First-principles data

formula  system  theory  remark  activation energy from the adsorbed reactant [eV]
cyclo[CCHCH₂CHCHCHCHCH](ads) → cyclo[CCCH₂CHCHCHCHCH](ads) + H(ads) over Al/Cu-terminated θ-CuAl₂(101)  -  RPBE//rev-vdW-DF2  -  1.03
H transfer from adsorbed H₂O to the surface, leaving adsorbed OH, on Rh(211) already bearing 1.7 MeCp ligands per square nanometer  1.78 nm² cell  r2SCAN+rVV10//rev-vdW-DF2  the same calculation in rev-vdW-DF2 missed its lab check on clean surfaces' barriers; the layer rearranges into a lower form than its reference; the layer has a lower arrangement that the search missed; counts from the reactant's rearranged layer; the slab's lower magnetic state isn't used  0.64